Relaxed structures from a DFT study of the gas-phase ligand exchange Mo(CH3)2F4 + Al(CH3)3 → Mo(CH3)3F3 + Al(CH3)2F

They can include metastable forms and fragments. Learned potentials proposed many of the starting structures.

A free molecule (2 C, 4 F, 6 H and 1 Mo atoms, singlet), relaxed in ωB97X-D3(BJ):
13
pbc="F F F"
Mo -0.091 -0.188 -0.427
C -1.273 -1.012 1.093
H -2.306 -0.896 0.729
H -1.121 -0.458 2.027
H -0.987 -2.068 1.186
C 1.402 1.279 -0.488
H 2.251 0.785 -0.986
H 1.008 2.115 -1.08
H 1.669 1.585 0.532
F 1.253 -0.933 0.631
F 0.065 -1.805 -1.308
F -0.784 0.318 -2.064
F -1.087 1.278 0.154

A free molecule (3 C, 3 F, 9 H and 1 Mo atoms, singlet), relaxed in ωB97X-D3(BJ):
16
pbc="F F F"
Mo 0.425 -0.137 0.657
C 1.245 -1.266 -0.94
H 0.654 -2.144 -1.219
H 2.183 -1.587 -0.447
H 1.486 -0.641 -1.81
C -0.59 1.685 0.882
H -0.825 2.221 -0.044
H -1.509 1.449 1.44
H 0.084 2.272 1.525
C -1.165 -0.227 -0.802
H -2.103 0.09 -0.325
H -1.3 -1.233 -1.215
H -0.921 0.482 -1.61
F 1.918 0.862 0.268
F 0.776 -0.08 2.507
F -0.356 -1.746 1.132

The products' complex (1 Al, 5 C, 4 F, 15 H and 1 Mo atoms, singlet), relaxed in ωB97X-D3(BJ):
26
pbc="F F F"
Mo -0.954 0.171 0.011
C -1.672 0.433 -1.963
H -0.795 0.838 -2.486
H -2.545 1.081 -2.091
H -1.881 -0.582 -2.335
C -1.548 0.873 1.918
H -1.726 -0.031 2.52
H -2.417 1.54 1.952
H -0.643 1.379 2.281
F -0.324 1.873 -0.202
F -0.968 -1.631 0.218
F 0.794 -0.345 -1.219
F 0.873 -0.066 1.213
Al 2.134 -0.451 -0.017
C 3.327 1.072 -0.231
H 4.015 1.177 0.626
H 3.955 0.977 -1.133
H 2.766 2.018 -0.32
C 2.701 -2.303 0.177
H 3.344 -2.444 1.064
H 3.284 -2.646 -0.696
H 1.839 -2.984 0.284
C -3.112 0.031 0.096
H -3.475 -0.606 -0.72
H -3.553 1.033 -0.003
H -3.418 -0.406 1.054

The reactants' complex (1 Al, 5 C, 4 F, 15 H and 1 Mo atoms, singlet), relaxed in ωB97X-D3(BJ):
26
pbc="F F F"
Mo 0.529 -2.169 -0.347
C -1.424 -1.991 0.354
H -2.059 -1.752 -0.507
H -1.497 -1.23 1.139
H -1.596 -3.01 0.74
C 2.244 -1.019 -0.426
H 3.027 -1.737 -0.133
H 2.332 -0.717 -1.48
H 2.194 -0.149 0.238
F 0.875 -2.315 1.443
F 1.13 -3.907 -0.421
F 0.031 -2.487 -2.07
F -0.074 -0.309 -0.86
Al -0.382 1.411 -0.008
C 0.278 1.062 1.83
H -0.046 1.915 2.456
H -0.124 0.162 2.327
H 1.377 1.021 1.933
C 0.765 2.544 -1.139
H 0.459 2.52 -2.2
H 1.83 2.251 -1.1
H 0.721 3.601 -0.821
C -2.338 1.543 -0.204
H -2.664 1.355 -1.243
H -2.897 0.847 0.446
H -2.69 2.559 0.054
